{"formula": "gaseous GaMe2(NMe2)", "case": "name: (dimethylamido)dimethylgallium", "xc": "r²SCAN-D4//ωB97X-D3(BJ)", "remark": "not checked against measurements; the ion is at best metastable", "adiabatic electron affinity [eV]": -0.07, "vertical photodetachment energy of the anion [eV]": 0.67}